{"formula": "NaSn(C2O4)F·H2O", "sg": "P-1", "xc": "r2SCAN+rVV10", "remark": "without LO-TO splitting", "highest zone-center phonon [cm⁻¹]": 3652}
{"formula": "Ba2YInO5", "sg": "Cmc21", "case": "evaluated at temperature T = 600 K", "xc": "r2SCAN meta-GGA", "median free path (heat carriers) [nm]": 5.4, "median speed (heat carriers) [km/s]": 2.1, "median lifetime (heat carriers) [ps]": 2.5}
{"formula": "AlPoBr", "sg": "P21/c", "xc": "r2SCAN+rVV10", "rms displacement at 298 K (Al, a) [Å]": 0.161, "rms displacement at 298 K (Al, b) [Å]": 0.129, "rms displacement at 298 K (Al, c) [Å]": 0.129, "rms displacement at 298 K (Po, a) [Å]": 0.148, "rms displacement at 298 K (Po, b) [Å]": 0.134, "rms displacement at 298 K (Po, c) [Å]": 0.126}
{"formula": "Ba2Ca2P2Se", "sg": "I4/mmm", "case": "electrons", "xc": "HSE06 + SOC", "highest power factor over relaxation time (300 K) [×10¹⁰ W/(m K² s)]": 3.3, "highest power factor over relaxation time (600 K) [×10¹⁰ W/(m K² s)]": 9.0, "highest power factor over relaxation time (900 K) [×10¹⁰ W/(m K² s)]": 15}
{"formula": "LiHF2", "sg": "R-3m", "case": "conduction electrons", "xc": "r2SCAN + SOC", "highest power factor over relaxation time (300 K) [×10¹⁰ W/(m K² s)]": 3.6, "highest power factor over relaxation time (600 K) [×10¹⁰ W/(m K² s)]": 10, "highest power factor over relaxation time (900 K) [×10¹⁰ W/(m K² s)]": 18}
{"formula": "Zr2Pt2AlSb", "sg": "I-42d", "xc": "r2SCAN + SOC", "remark": "The undoped crystal's own electrons and holes change the coefficient by 10 μV/K or more up to 10¹⁸ per cm³ at 900 K, and the second set's often at heavier doping and lower temperature too. Those values hang on the gap, and on giving electrons and holes the same relaxation time. HSE06 gives these bands a gap of 1.33 eV", "undoped conductivity over relaxation time (a, 600 K) [×10¹⁸ per Ω m s]": 0.00020, "undoped conductivity over relaxation time (a, 900 K) [×10¹⁸ per Ω m s]": 0.014, "undoped conductivity over relaxation time (c, 600 K) [×10¹⁸ per Ω m s]": 0.00016, "undoped conductivity over relaxation time (c, 900 K) [×10¹⁸ per Ω m s]": 0.010}
{"formula": "Sr5Cr5O14", "sg": "R-3m", "xc": "r2SCAN+U", "magnetic moment [μB per atom]": 0.00}
{"formula": "Ge(BF4)2", "sg": "C2", "xc": "HSE06 hybrid DFT", "electronic permittivity": 2.17, "refractive index": 1.47, "birefringence": 0.061, "reflectance below the gap": 0.037, "electronic polarisability [Å³ per formula unit]": 8.56}
{"formula": "CoAlCr4S8", "sg": "F-43m", "xc": "r2SCAN and HSE06", "electronic permittivity": 9.41, "ionic permittivity": 2.72, "refractive index": 3.07, "birefringence": 0.000, "reflectance below the gap": 0.258, "electronic polarisability [Å³ per formula unit]": 43.2}
{"formula": "BiSiTe3", "sg": "R-3", "case": "holes", "xc": "r2SCAN + SOC", "remark": "The undoped crystal's own electrons and holes change the coefficient by 10 μV/K or more up to 10¹⁹ per cm³ at 600 K and up to 10¹⁹ at 900 K, and the second set's often at heavier doping and lower temperature too. Those values, of which some even have their sign reversed, hang on the gap, and on giving electrons and holes the same relaxation time. r2SCAN usually makes a gap too narrow. HSE06 gives these bands a gap of 0.39 eV", "Seebeck coefficient at 900 K (doping 1e+18 per cm³) [μV/K]": -29, "Seebeck coefficient at 900 K (doping 1e+19 per cm³) [μV/K]": 189, "Seebeck coefficient at 900 K (doping 1e+20 per cm³) [μV/K]": 219, "Seebeck coefficient at 900 K (doping 1e+21 per cm³) [μV/K]": 71}
{"formula": "La3CuSnSe7", "sg": "P63", "xc": "r2SCAN meta-GGA", "powder d [pm/V]": 16.6, "largest d with pump and harmonic polarised alike [pm/V]": 18.3, "Miller ratio [pm/V]": 0.046}
{"formula": "Mn3B7O13I", "sg": "F-43c", "xc": "r2SCAN+U", "rms displacement along one axis at 0 K (Mn) [Å]": 0.047, "rms displacement along one axis at 0 K (B) [Å]": 0.051, "rms displacement along one axis at 0 K (O) [Å]": 0.049, "rms displacement along one axis at 0 K (I) [Å]": 0.039}
{"formula": "Sr2GaTaO6", "sg": "I4/m", "case": "p-type conduction", "xc": "HSE06 + SOC", "Seebeck coefficient at 600 K (doping 1e+18 per cm³) [μV/K]": 794, "Seebeck coefficient at 600 K (doping 1e+19 per cm³) [μV/K]": 596, "Seebeck coefficient at 600 K (doping 1e+20 per cm³) [μV/K]": 398, "Seebeck coefficient at 600 K (doping 1e+21 per cm³) [μV/K]": 204}
{"formula": "AgNb3O8", "sg": "Ibam", "xc": "HSE06 hybrid DFT", "electronic permittivity": 5.74, "refractive index": 2.40, "birefringence": 0.073, "reflectance below the gap": 0.169, "electronic polarisability [Å³ per formula unit]": 19.7}
{"formula": "Ca2P2O7·2H2O", "sg": "P-1", "case": "conduction electrons", "xc": "r2SCAN + SOC", "highest power factor over relaxation time (300 K) [×10¹⁰ W/(m K² s)]": 3.0, "highest power factor over relaxation time (600 K) [×10¹⁰ W/(m K² s)]": 8.5, "highest power factor over relaxation time (900 K) [×10¹⁰ W/(m K² s)]": 15}
{"formula": "SrAl2Se4", "sg": "Cccm", "xc": "r2SCAN meta-GGA", "Frohlich coupling (hole)": 1.8, "Frohlich coupling (electron)": 1.5}
{"formula": "RbLi2(BH4)3", "sg": "P6222", "case": "conduction electrons", "xc": "r2SCAN + SOC", "Seebeck coefficient at 600 K (doping 1e+18 per cm³) [μV/K]": -496, "Seebeck coefficient at 600 K (doping 1e+19 per cm³) [μV/K]": -300, "Seebeck coefficient at 600 K (doping 1e+20 per cm³) [μV/K]": -120, "Seebeck coefficient at 600 K (doping 1e+21 per cm³) [μV/K]": -27}
{"formula": "ordered Ba0.25Sr0.75ZrO3", "sg": "Pm", "case": "p-type conduction", "xc": "r2SCAN + SOC", "Seebeck coefficient at 600 K (doping 1e+18 per cm³) [μV/K]": 843, "Seebeck coefficient at 600 K (doping 1e+19 per cm³) [μV/K]": 645, "Seebeck coefficient at 600 K (doping 1e+20 per cm³) [μV/K]": 447, "Seebeck coefficient at 600 K (doping 1e+21 per cm³) [μV/K]": 250}
{"formula": "MnIr4", "sg": "I4/m", "xc": "DFT (PBEsol)", "resistivity at 300 K (a) [μΩ cm]": 20, "resistivity at 300 K (c) [μΩ cm]": 21}
{"formula": "ordered CdSe0.5S0.5", "sg": "P-4m2", "xc": "r2SCAN+rVV10", "energy above hull [meV/atom]": 7, "cohesive energy [eV/atom]": 2.86, "density [g/cm³]": 5.23}
{"formula": "Tl3NbSe4", "sg": "I-43m", "xc": "r2SCAN+rVV10", "nearest neighbours (Nb–Se) [Å]": 2.41, "nearest neighbours (Tl–Se) [Å]": 3.21}
{"formula": "RbGdSe2", "sg": "R-3m", "xc": "r2SCAN+rVV10", "magnetic moment [μB per atom]": 0.00}
{"formula": "Mg2Al2S5", "sg": "P-3m1", "case": "evaluated at temperature T = 600 K", "xc": "r2SCAN+rVV10", "frequency below which heat is carried in 100 nm grains (50%) [cm-1]": 113, "frequency below which heat is carried in 100 nm grains (90%) [cm-1]": 203}
{"formula": "ordered Ba0.25Sr0.25Ca0.5Se", "sg": "P2/m", "xc": "r2SCAN+rVV10", "highest phonon frequency [cm-1]": 249, "highest longitudinal phonon frequency at gamma [cm-1]": 249, "mean phonon frequency [cm-1]": 129, "Debye temperature of the mean phonon frequency [K]": 248, "widest phonon gap [cm-1]": 0, "zero point energy [meV/atom]": 24.1}